Formula	System	Functional	Remark	ΔETS (vs. separated reactants) [eV]	Activation energy Ea referenced to the adsorbed state [eV]	Transition-state energy difference between the inhibited and uninhibited surfaces (inhibited − uninhibited, each at its best site) [eV]
amorphous SiO₂ with 4.1 OH/nm²	reaction O-H* + HfCp(NMe2)3 → O-Hf(C5H5)(NMe2)2* + HNMe2 (HfCp(NMe2)3 = (cyclopentadienyl)tris(dimethylamido)hafnium) at a full inhibitor layer of pivalic acid (bound by tBuCOOH + OH* → C5H9O2* + H2O; 2.8 per nm²), less one molecule per cell,, 1.45 nm² supercell	ωB97M-V//r2SCAN+rVV10	not checked against measurements; an unconfirmed saddle; one patch of a glass that a learned potential made; the slab has a lower form	-0.50	0.65	1.22